Compound  Case  Theory  Remark  Work function with the adsorbate present [eV]
Mo(110), with half a layer of O in threefold hollows (2×1)  reacted ZrCp(NMe2)3 (split into C9H17N2Zr (on Mo and O) and C2H6N (on Mo)), coverage 0.89 per nm²  r²SCAN on r²SCAN+rVV10 geometries  other products may be lower  3.51
p(2×2)-O/Ir(111) (0.25 ML, fcc hollow)  intact adsorbed MeSH, surface coverage 0.98 nm⁻²  r²SCAN on r²SCAN+rVV10 geometries  -  4.74